Relaxed structures from a DFT study of As on B's site next to Si on B's site in BAs (F-43m)

They can include metastable forms and reference structures, such as a clean host or a free molecule. Learned potentials proposed many of the starting structures, and made any amorphous part.

A periodic cell (As129B126Si, charge +1), relaxed in r2SCAN:
256
Lattice="-9.5691 9.5691 9.5691 9.5691 -9.5691 9.5691 9.5691 9.5691 -9.5691" pbc="T T T"
B 9.547 7.18 -7.155
As 8.362 5.985 -5.97
As 13.153 5.98 -5.977
As 10.764 8.37 -5.977
As 8.384 10.749 -5.984
B 9.572 4.793 -4.783
B 14.347 4.789 -4.782
B 7.17 7.178 -4.779
B 7.197 11.932 -4.786
B 4.834 14.257 -4.819
As 8.382 3.605 -3.59
As 13.155 3.589 -3.588
As 5.976 5.985 -3.588
As 10.767 5.984 -3.589
As 8.373 8.371 -3.589
As 5.983 10.755 -3.59
As 3.59 13.136 -3.585
B 4.783 2.408 -2.392
B 9.583 2.41 -2.398
B 14.349 2.392 -2.393
B 7.176 4.79 -2.395
B 11.964 4.789 -2.395
B 4.778 7.177 -2.398
B 9.569 7.176 -2.394
B 7.176 9.564 -2.393
B 4.789 11.947 -2.386
B 2.357 14.257 -2.341
As 3.582 1.238 -1.166
As 8.399 1.225 -1.194
As 5.981 3.599 -1.195
As 10.772 3.595 -1.201
As 3.588 5.985 -1.199
As 8.37 5.983 -1.2
As 5.968 8.371 -1.207
As 3.586 10.755 -1.192
As 8.374 10.76 -1.202
As 5.986 13.141 -1.189
As 3.409 15.339 -0.973
B 4.774 0.04 0.04
B 9.573 0 0
B 2.384 2.42 0.018
B 7.176 2.401 0
B 11.958 2.38 -0.015
B 16.741 2.392 -0.002
B 4.781 4.79 0
B 9.567 4.784 -0.005
B 2.397 7.178 -0.006
B 7.154 7.175 -0.021
B 4.782 9.564 0
B 9.565 9.569 -0.01
B 2.39 11.932 0.021
B 7.18 11.951 0.004
B 4.794 14.288 0.065
B 2.347 16.744 0.054
As 3.585 -1.196 1.206
As 8.399 -1.196 1.224
As 17.935 -1.196 1.201
As 1.196 1.2 1.199
As 5.981 1.225 1.223
As 10.767 1.194 1.195
As 15.549 1.18 1.182
As 3.586 3.605 1.206
As 8.373 3.593 1.198
As 13.16 3.562 1.169
As 1.206 5.985 1.186
As 5.975 5.983 1.194
As 10.762 5.983 1.184
As 3.587 8.371 1.197
As 8.334 8.375 1.158
As 1.192 10.749 1.209
As 5.974 10.76 1.198
As 3.585 13.113 1.241
As 1.16 15.545 1.233
B 9.509 7.175 2.333
B 4.783 -2.394 2.398
B 9.584 -2.394 2.409
B 14.348 -2.39 2.394
B 2.389 0.002 2.396
B 7.176 0 2.398
B 11.96 -0.004 2.391
B 16.743 -0.004 2.392
B 0.001 2.391 2.394
B 4.778 2.41 2.408
B 9.565 2.388 2.389
B 14.353 2.361 2.369
B 11.955 4.747 2.357
B 2.392 4.793 2.396
B 7.171 4.784 2.391
B 0.021 7.18 2.371
B 4.782 7.176 2.393
B 2.393 9.561 2.4
B 7.166 9.569 2.389
B 4.783 11.934 2.422
B 0 11.961 2.394
B 2.388 14.348 2.404
As 10.621 8.495 3.445
As 8.371 -3.584 3.591
As 13.155 -3.584 3.588
As 5.978 -1.196 3.591
As 10.771 -1.198 3.595
As 15.547 -1.197 3.589
As 3.587 1.197 3.591
As 8.371 1.194 3.592
As 13.158 1.186 3.584
As 15.582 3.524 3.55
As 1.203 3.586 3.586
As 5.975 3.595 3.596
As 10.765 3.577 3.59
As -1.161 5.976 3.553
As 3.586 5.984 3.592
As 8.36 5.983 3.586
As -3.575 8.38 3.585
As 1.198 8.37 3.589
As 5.975 8.373 3.589
As -1.195 10.769 3.59
As 3.587 10.75 3.604
As 8.34 10.795 3.584
As 1.193 13.155 3.596
As 5.969 13.162 3.594
B -2.34 7.174 4.741
Si 11.923 7.181 4.747
B 9.562 -4.775 4.786
B 14.352 -4.777 4.782
B 2.392 -2.391 4.785
B 7.173 -2.391 4.785
B 11.962 -2.391 4.787
B 0.007 -0.008 4.786
B 4.779 -0.003 4.784
B 9.567 -0.004 4.784
B 14.352 -0.004 4.784
B 2.394 2.39 4.785
B 7.16 2.38 4.782
B 11.96 2.38 4.784
B 9.533 4.747 4.779
B 0.011 4.779 4.781
B 4.781 4.789 4.788
B 2.392 7.178 4.786
B 7.168 7.177 4.786
B 0.002 9.571 4.782
B 4.782 9.562 4.793
B 9.521 9.615 4.791
B -2.376 11.989 4.778
B 2.392 11.959 4.788
As -3.366 5.769 5.802
As 8.348 -5.953 5.981
As 13.154 -5.967 5.979
As 5.971 -3.581 5.98
As 10.764 -3.584 5.979
As 3.588 -1.199 5.98
As 8.369 -1.197 5.98
As 13.155 -1.198 5.979
As 1.211 1.181 5.98
As 5.971 1.189 5.98
As 10.76 1.186 5.982
As -1.153 3.544 5.979
As 3.587 3.589 5.98
As 8.344 3.562 5.985
As 1.199 5.98 5.977
As 5.974 5.982 5.983
As -1.188 8.374 5.979
As 3.587 8.37 5.982
As 8.359 8.376 5.981
As -3.559 10.807 5.976
As 1.197 10.767 5.981
As 5.975 10.767 5.982
As 10.656 5.858 6.109
As -4.824 7.169 7.138
B 9.525 -7.13 7.181
B 7.162 -4.768 7.175
B 11.958 -4.777 7.177
B 4.78 -2.39 7.175
B 9.57 -2.39 7.173
B 2.4 -0.007 7.175
B 7.167 -0.007 7.174
B 11.96 -0.004 7.176
B 0.028 2.364 7.177
B 4.782 2.392 7.174
B 9.544 2.361 7.177
B -2.329 4.719 7.188
B 2.393 4.789 7.171
B 7.167 4.783 7.178
B 0.004 7.175 7.176
B 4.781 7.179 7.174
B 9.53 7.185 7.217
B -2.353 9.609 7.168
B 2.391 9.566 7.173
B 7.17 9.573 7.18
As 8.365 -8.366 8.371
As 5.979 -5.98 8.368
As 10.758 -5.966 8.373
As 3.589 -3.588 8.368
As 8.375 -3.584 8.365
As 1.196 -1.196 8.368
As 5.977 -1.198 8.368
As 10.764 -1.197 8.372
As 3.588 1.198 8.368
As 8.357 1.18 8.373
As 10.726 3.524 8.407
As 1.2 3.593 8.362
As 5.974 3.589 8.372
As -1.185 5.975 8.375
As 3.587 5.988 8.365
As 8.344 5.978 8.399
As -8.378 8.38 8.387
As 1.197 8.373 8.372
As 5.975 8.371 8.37
As 3.586 10.758 8.365
As -3.426 8.529 8.537
B 9.56 -9.562 9.575
B 4.784 -4.786 9.561
B 9.569 -4.776 9.567
B 2.392 -2.392 9.562
B 7.188 -2.387 9.554
B 4.787 0.004 9.564
B 9.568 -0.004 9.568
B 2.396 2.411 9.551
B 7.174 2.392 9.565
B 0.005 4.783 9.57
B 4.782 4.801 9.556
B 9.555 4.778 9.581
B -2.352 7.166 9.611
B 2.391 7.178 9.566
B 7.161 7.182 9.581
B 4.78 9.562 9.561
As 6.006 -3.591 10.738
As 1.19 1.226 10.733
As 3.587 3.616 10.742
As 8.379 -5.985 10.756
As 3.588 -1.193 10.753
As 8.376 -1.196 10.76
As 5.978 1.204 10.759
As -1.2 3.592 10.763
As 8.362 3.584 10.773
As -3.588 5.975 10.777
As 1.198 5.985 10.764
As 5.971 5.986 10.769
As 3.586 8.372 10.763
B 7.187 -4.791 11.948
B 4.824 -2.384 11.924
B 2.398 0.046 11.914
B 4.788 2.44 11.919
B 7.181 0.007 11.954
B -0.004 2.402 11.959
B -2.393 4.783 11.968
B 2.392 4.794 11.955
B 7.173 4.793 11.963
As 3.715 -3.711 13.049
As 3.59 1.266 13.103
As 1.189 3.606 13.151
As 5.98 3.604 13.151
B 4.839 0.127 14.269
B 2.384 2.419 14.347
B -2.412 2.411 14.359
As 3.427 -0.746 15.389
As 1.14 1.266 15.553
B 2.306 0.127 16.801

A periodic cell (As129B126Si, net moment 1 μB), relaxed in r2SCAN:
256
Lattice="-9.5691 9.5691 9.5691 9.5691 -9.5691 9.5691 9.5691 9.5691 -9.5691" pbc="T T T"
As 8.342 8.344 -8.343
B 7.167 9.558 -7.167
As 5.973 8.377 -5.974
As 10.759 8.372 -5.978
As 8.369 10.763 -5.977
B 4.785 4.789 -4.785
B 9.567 4.774 -4.775
B 14.347 4.789 -4.784
B 7.178 7.178 -4.787
B 11.957 7.179 -4.784
B 4.778 9.564 -4.779
B 4.784 14.347 -4.785
As 3.585 3.599 -3.586
As 8.375 3.587 -3.582
As 13.148 3.591 -3.589
As 5.983 5.986 -3.589
As 10.762 5.981 -3.588
As 3.585 8.376 -3.586
As 8.374 8.372 -3.59
As 5.983 10.758 -3.59
As 3.596 13.134 -3.597
B 4.824 2.433 -2.391
B 9.568 2.391 -2.388
B 14.342 2.4 -2.395
B 2.39 4.797 -2.39
B 7.193 4.803 -2.393
B 11.955 4.789 -2.392
B 4.786 7.182 -2.395
B 9.573 7.182 -2.393
B 2.39 9.566 -2.391
B 7.181 9.567 -2.394
B 4.792 11.946 -2.394
B 2.401 14.318 -2.402
As 17.729 1.401 -1.376
As 1.301 17.324 -1.302
As 8.374 1.198 -1.195
As 13.155 1.198 -1.196
As 1.193 3.602 -1.194
As 6.009 3.623 -1.191
As 10.764 3.59 -1.196
As 3.593 5.993 -1.195
As 8.383 5.992 -1.196
As 1.195 8.375 -1.196
As 5.984 8.376 -1.198
As 3.588 10.759 -1.198
As 1.196 13.141 -1.196
As 6.008 13.124 -1.198
As 3.656 15.462 -1.192
As 3.708 1.332 -1.059
B 4.823 -0.001 0.04
B 14.352 0.003 -0.001
B 7.183 2.398 0.002
B 11.96 2.392 -0.004
B 16.683 2.449 0.011
B -0.003 4.797 0.003
B 4.817 4.83 0.004
B 9.57 4.788 -0.001
B 2.392 7.182 0.001
B 7.19 7.191 -0.001
B 0 9.567 -0.001
B 4.782 9.567 -0.004
B 7.192 11.942 -0.002
B 2.392 11.951 0
B -0.007 14.326 0.006
B 4.833 14.295 0.004
B 2.461 2.516 0.074
B 2.48 16.544 0.083
As 8.374 -1.19 1.19
As 6.005 1.203 1.225
As 10.766 1.188 1.186
As 15.545 1.194 1.2
As -1.201 3.602 1.201
As 8.378 3.589 1.196
As 13.154 3.587 1.19
As 3.642 3.68 1.239
As 1.196 5.992 1.201
As 6.001 6.006 1.199
As 10.764 5.981 1.196
As -1.194 8.376 1.194
As 3.588 8.375 1.197
As 8.378 8.38 1.194
As 1.192 10.76 1.196
As 5.976 10.76 1.188
As -1.204 13.141 1.204
As 3.591 13.139 1.199
As 1.191 15.481 1.252
As 1.375 1.401 1.409
B 9.569 -2.378 2.379
B 14.356 -2.392 2.391
B 2.43 0.002 2.447
B 7.189 -0.001 2.405
B 11.963 -0.002 2.387
B 4.8 2.409 2.408
B 9.571 2.373 2.376
B 14.351 2.392 2.39
B -2.397 4.793 2.396
B 2.397 4.824 2.42
B 7.18 4.789 2.391
B 11.959 4.773 2.382
B -0.003 7.183 2.396
B 4.787 7.185 2.395
B 9.568 7.177 2.391
B -2.386 9.568 2.386
B 2.385 9.568 2.389
B 7.164 9.568 2.379
B -0.003 11.951 2.398
B 4.78 11.952 2.39
B 2.392 14.309 2.425
B -2.393 14.351 2.393
B -0.009 16.732 2.402
B -0.012 2.449 2.454
As 8.37 -3.563 3.567
As 13.158 -3.583 3.585
As 5.98 -1.195 3.59
As 10.766 -1.194 3.585
As 3.622 1.204 3.621
As 8.38 1.191 3.593
As 13.159 1.189 3.585
As -3.588 3.586 3.587
As 1.199 3.633 3.627
As 5.992 3.596 3.601
As 10.766 3.555 3.561
As -1.197 5.987 3.593
As 3.591 6.004 3.608
As 8.376 5.974 3.584
As 13.155 5.966 3.576
As -3.575 8.375 3.575
As 1.193 8.376 3.593
As 5.979 8.374 3.588
As -1.199 10.761 3.592
As 3.576 10.761 3.582
As 8.343 10.772 3.563
As 1.192 13.133 3.609
As -3.591 13.158 3.59
As 5.968 13.165 3.577
As -1.193 15.54 3.596
As 3.58 15.545 3.591
B 9.564 4.726 4.735
B 9.529 9.568 4.745
B 9.564 -4.739 4.752
B 7.173 -2.385 4.782
B 11.963 -2.387 4.782
B 0 0.003 4.786
B 4.802 -0.001 4.804
B 9.573 -0.003 4.786
B -2.391 2.392 4.786
B 2.395 2.4 4.795
B 7.179 2.383 4.788
B 11.962 2.377 4.776
B -0.001 4.812 4.811
B 4.783 4.789 4.791
B -2.393 7.178 4.787
B 2.391 7.19 4.798
B 7.174 7.17 4.784
B 11.955 7.153 4.765
B -4.761 9.57 4.76
B -0.003 9.569 4.789
B 4.764 9.568 4.767
B 2.387 11.948 4.795
B -2.393 11.963 4.787
As 8.329 -5.889 5.927
As 10.761 5.893 5.912
As -5.924 8.33 5.923
As 5.948 10.773 5.946
As 5.96 -3.566 5.977
As 10.764 -3.576 5.976
As 3.582 -1.19 5.982
As 8.372 -1.194 5.981
As 1.196 1.198 5.982
As 5.987 1.192 5.992
As 10.767 1.19 5.981
As -1.191 3.587 5.984
As 3.589 3.591 5.99
As 8.37 3.57 5.977
As -3.577 5.966 5.982
As 1.196 5.996 5.997
As 5.978 5.976 5.988
As -1.197 8.373 5.984
As 3.586 8.379 5.987
As 8.367 8.362 5.985
As -3.585 10.766 5.983
As 1.194 10.76 5.989
B 9.494 -7.053 7.108
B 9.486 6.975 7.088
B 7.121 9.571 7.138
B 7.149 -4.745 7.171
B 4.77 -2.379 7.178
B 9.568 -2.387 7.177
B 2.386 0.001 7.178
B 7.179 -0.001 7.184
B 0.003 2.392 7.178
B 4.773 2.379 7.181
B 9.568 2.382 7.176
B 7.143 4.74 7.177
B -2.383 4.773 7.179
B 2.391 4.789 7.182
B -4.766 7.153 7.182
B -0.001 7.184 7.186
B 4.783 7.179 7.18
B -2.391 9.572 7.179
B 2.391 9.571 7.182
Si -7.337 9.62 7.337
As 5.941 -5.936 8.37
As 3.572 -3.573 8.373
As 8.367 -3.577 8.373
As 1.194 -1.193 8.373
As 5.976 -1.193 8.375
As -1.187 1.188 8.372
As 3.579 1.191 8.375
As 8.373 1.191 8.377
As 1.195 3.59 8.374
As 5.959 3.563 8.376
As 8.317 5.912 8.378
As -1.196 5.981 8.373
As 3.588 5.981 8.376
As -3.584 8.374 8.374
As 1.196 8.377 8.374
As 5.977 8.372 8.379
As -9.179 9.779 9.178
B 4.757 -4.757 9.57
B 2.383 -2.385 9.57
B 7.173 -2.386 9.571
B 0.005 0.001 9.569
B 4.779 0 9.571
B 2.388 2.391 9.57
B 7.17 2.382 9.572
B 0 4.787 9.567
B 4.775 4.774 9.571
B -2.392 7.177 9.57
B 2.393 7.182 9.564
B 7.166 7.163 9.577
B 0 9.57 9.564
As 5.975 -3.582 10.765
As 3.584 -1.196 10.766
As 1.194 1.198 10.764
As 5.976 1.192 10.768
As -1.197 3.589 10.76
As 3.582 3.587 10.763
As -3.585 5.974 10.761
As 1.196 5.992 10.755
As 5.972 5.971 10.761
As -5.985 8.362 10.77
As 3.589 8.372 10.764
B 2.392 4.803 11.945
B 4.782 -2.391 11.961
B 2.389 0.003 11.96
B -0.003 2.398 11.955
B 4.781 2.394 11.961
B -2.391 4.788 11.957
B -4.784 7.17 11.963
As 1.191 3.623 13.129
As 1.195 -1.195 13.153
As 3.586 1.197 13.153
B -2.409 2.409 14.337
B 2.39 2.433 14.314
As 1.059 1.332 15.429

A periodic cell (As129B126Si, charge -1), relaxed in r2SCAN:
256
Lattice="-9.5691 9.5691 9.5691 9.5691 -9.5691 9.5691 9.5691 9.5691 -9.5691" pbc="T T T"
As 5.958 8.366 -5.956
As 10.638 8.218 -5.847
B 7.163 7.16 -4.771
B 4.771 9.569 -4.772
B 11.964 7.129 -4.732
B 9.534 9.564 -4.748
As 10.763 5.941 -3.554
As 5.969 5.973 -3.578
As 8.346 8.366 -3.565
As 5.981 10.764 -3.588
B 4.784 2.394 -2.391
B 9.57 2.378 -2.378
B 14.352 2.392 -2.394
B 7.179 4.779 -2.389
B 11.96 4.762 -2.371
B 4.78 7.185 -2.391
B 9.567 7.17 -2.385
B 7.165 9.569 -2.379
B 4.787 11.953 -2.395
As 3.577 1.202 -1.201
As 8.374 1.19 -1.19
As 13.159 1.197 -1.194
As 5.986 3.595 -1.193
As 10.765 3.574 -1.182
As 3.593 5.997 -1.2
As 8.373 5.979 -1.19
As 13.148 5.983 -1.191
As 5.977 8.377 -1.189
As 10.764 8.372 -1.195
As 3.588 10.763 -1.197
As 5.999 13.133 -1.197
As 3.636 15.462 -1.235
B 2.476 2.584 -0.101
B 2.46 16.624 -0.066
B 9.569 0.002 0.008
B 7.177 2.391 0.001
B 11.963 2.385 0.008
B 16.724 2.409 -0.027
B 9.57 4.781 0.004
B 4.847 4.853 -0.008
B 2.392 7.184 -0.001
B 7.197 7.199 0.004
B 11.955 7.179 0
B 0 9.57 0.001
B 4.782 9.571 0.004
B 2.392 11.956 -0.001
B -0.001 14.344 0
B 4.815 14.31 -0.003
As 0.436 -0.072 0.437
As 8.374 -1.197 1.195
As 13.158 -1.198 1.196
As 5.983 1.195 1.197
As 10.765 1.193 1.199
As 15.555 1.196 1.186
As 8.372 3.588 1.198
As 13.159 3.588 1.195
As 3.665 3.684 1.181
As 1.195 5.993 1.196
As 6.014 6.019 1.198
As 10.765 5.979 1.197
As 3.587 8.377 1.198
As 8.386 8.384 1.198
As 1.193 10.762 1.194
As 5.984 10.762 1.198
As 3.593 13.145 1.196
As 1.199 15.537 1.199
As 1.496 1.945 1.497
Si 2.213 -0.089 2.214
B 7.177 -0.002 2.391
B 11.961 -0.002 2.388
B 16.705 -0.012 2.418
B 4.8 2.413 2.387
B 9.568 2.386 2.387
B 14.357 2.388 2.386
B 2.402 4.823 2.403
B 7.186 4.797 2.393
B 11.962 4.779 2.389
B -0.001 7.184 2.393
B 4.795 7.193 2.395
B 9.574 7.178 2.393
B 2.386 9.571 2.387
B 7.183 9.572 2.395
B -0.002 11.956 2.393
B 4.785 11.955 2.393
B 2.392 14.339 2.393
B -0.101 2.584 2.477
B -0.067 16.624 2.46
As 5.987 -1.197 3.592
As 10.764 -1.191 3.58
As -1.202 1.202 3.578
As 3.64 1.222 3.641
As 8.371 1.196 3.587
As 13.159 1.19 3.581
As 5.99 3.6 3.585
As 10.765 3.576 3.576
As -1.201 5.997 3.593
As 3.595 6.007 3.596
As 8.378 5.983 3.588
As 13.157 5.978 3.582
As 1.197 8.377 3.588
As 5.983 8.382 3.59
As 10.765 8.371 3.59
As -1.197 10.763 3.589
As 3.579 10.761 3.58
As 1.195 13.145 3.594
As 5.983 13.151 3.588
As -1.236 15.462 3.637
As 3.59 15.537 3.59
As 1.18 3.684 3.665
B 9.566 -4.77 4.771
B 7.179 -2.394 4.782
B 11.957 -2.38 4.774
B 4.815 0.002 4.816
B 9.567 0 4.781
B -2.392 2.394 4.785
B 2.386 2.413 4.801
B 7.177 2.392 4.785
B 11.962 2.379 4.771
B 4.783 4.791 4.784
B 9.57 4.763 4.764
B 14.354 4.779 4.778
B -0.009 4.853 4.848
B -2.392 7.185 4.781
B 2.394 7.193 4.796
B 7.179 7.18 4.785
B 11.964 7.17 4.777
B -4.773 9.569 4.772
B 0.004 9.571 4.783
B 4.769 9.577 4.77
B 9.568 9.566 4.787
B -2.396 11.953 4.788
B 2.392 11.955 4.786
B -0.004 14.31 4.816
B 4.786 14.346 4.787
As 8.374 -5.967 5.967
As 13.148 -5.979 5.982
As 5.979 -3.589 5.98
As 10.763 -3.566 5.961
As 3.591 -1.197 5.988
As 8.372 -1.194 5.979
As 13.149 -1.191 5.984
As 1.196 1.195 5.984
As 5.997 1.193 5.998
As 10.764 1.193 5.977
As -1.194 3.595 5.987
As 3.584 3.6 5.991
As 8.373 3.583 5.977
As 13.16 3.567 5.962
As 10.766 5.947 5.952
As -3.579 5.973 5.97
As 1.197 6.019 6.015
As 5.981 5.983 5.982
As -5.957 8.366 5.958
As -1.189 8.377 5.978
As 3.589 8.382 5.984
As 8.366 8.378 5.982
As -3.589 10.764 5.981
As 1.197 10.762 5.985
As 5.962 10.761 5.963
As -1.197 13.133 6
As 3.587 13.151 5.984
B 11.955 -4.748 7.149
B 9.561 7.134 7.132
B 7.174 -4.782 7.175
B 4.782 -2.394 7.179
B 9.567 -2.385 7.172
B 2.39 -0.002 7.178
B 7.186 0.002 7.187
B 11.956 0.001 7.179
B 0 2.391 7.178
B 4.784 2.392 7.178
B 9.568 2.387 7.175
B 11.967 4.748 7.151
B -2.39 4.779 7.18
B 2.392 4.797 7.187
B 7.174 4.779 7.175
B -4.772 7.16 7.163
B 0.003 7.199 7.197
B 4.784 7.18 7.18
B -2.38 9.569 7.165
B 2.394 9.572 7.184
B 7.149 9.593 7.15
As 10.913 8.194 8.218
As 10.752 -5.931 8.317
As -3.566 8.366 8.347
As 8.31 10.808 8.311
As 5.966 -5.967 8.375
As 8.367 -3.576 8.368
As 5.979 -1.194 8.373
As 10.763 -1.193 8.373
As -1.191 1.19 8.375
As 3.586 1.196 8.372
As 8.377 1.192 8.377
As 1.197 3.588 8.373
As 5.977 3.583 8.374
As 10.765 3.579 8.369
As -1.19 5.979 8.374
As 3.587 5.983 8.379
As 8.37 5.97 8.37
As 1.197 8.384 8.387
As 5.981 8.378 8.367
B -4.749 9.564 9.535
B 4.771 -4.77 9.566
B 9.563 -4.767 9.564
B 7.172 -2.385 9.568
B 0.007 0.002 9.57
B 4.78 0 9.568
B -2.379 2.378 9.57
B 2.387 2.386 9.569
B 7.174 2.387 9.568
B 0.003 4.781 9.57
B 4.764 4.763 9.571
B 7.131 7.134 9.562
B -2.386 7.17 9.568
B 2.392 7.178 9.574
B 4.786 9.566 9.569
As -5.848 8.218 10.639
As 8.316 -5.931 10.752
As 5.961 -3.566 10.764
As 3.58 -1.191 10.765
As 8.372 -1.193 10.764
As 1.198 1.193 10.766
As 5.976 1.193 10.765
As -1.183 3.574 10.766
As 3.576 3.576 10.766
As 8.368 3.579 10.766
As -3.555 5.941 10.763
As 5.951 5.947 10.767
As 1.196 5.979 10.766
As 8.218 8.194 10.914
B 7.148 -4.748 11.956
B 4.774 -2.38 11.958
B 2.387 -0.002 11.962
B 7.178 0.001 11.957
B 0.007 2.385 11.963
B 4.771 2.379 11.962
B 7.15 4.748 11.968
B -2.372 4.762 11.961
B 2.388 4.779 11.962
B -4.732 7.129 11.964
B -0.001 7.179 11.956
B 4.776 7.17 11.964
As 5.982 -5.979 13.149
As -1.192 5.983 13.149
As 5.983 -1.191 13.15
As -1.194 1.197 13.16
As 3.58 1.19 13.16
As 1.194 3.588 13.16
As 5.961 3.567 13.161
As 3.581 5.978 13.158
B -2.394 2.392 14.353
B 2.385 2.388 14.358
B 4.777 4.779 14.355
As 1.185 1.196 15.556
B 2.417 -0.012 16.706
B -0.028 2.409 16.725
